Calculated properties

[SevenNet-0 (machine-learned potential)] WNbS4 in P-6m2, #187, Br replacing S (next to 3 W), 1 in 16 (remark: doubtful: it includes the strain energy of another functional's geometry): substitutional energy = 0.83 eV
[r2SCAN meta-GGA] Ge4Si3C in R3m, #160, Sn replacing Si (site 1 of 3), 1 in 12 (remark: doubtful: it includes the strain energy of another functional's geometry): substitutional energy = -1.01 eV